## wurtzite ZnO with Na on 8.33% of the cation sites and Ga on 8.33% of the cation sites, stress-free, one quasi-random Zn40Na4Ga4O48 cell, uniform polarization reversal through the layered hexagonal structure
r2SCAN results
remark: the same calculation in r2SCAN+rVV10 missed its lab check; real films switch at far lower fields
theoretical intrinsic coercivity from the steepest slope of the polarization-reversal path, forward: 16.1 MV/cm
ideal coercive field from the steepest point of the switching energy profile, backward: 15.5 MV/cm

## ZrO2 (polar orthorhombic Pca2₁) doped with Ca on 6.25% of the cation sublattice and charge-balanced by vacancies on 3.12% of O sites, uniform cation-plane-crossing switching path through Pbcm (oxygen crosses), (001) film, ε_biax = +2%, one quasirandom Zr30Ca2O62 cell
r2SCAN results
remark: the same calculation in r2SCAN+rVV10 missed its lab check; the polar phase is strongly distorted; real films switch at far lower fields
theoretical intrinsic coercivity from the steepest slope of the polarization-reversal path, forward: 16.2 MV/cm
ideal coercive field from the steepest point of the switching energy profile, backward: 17.8 MV/cm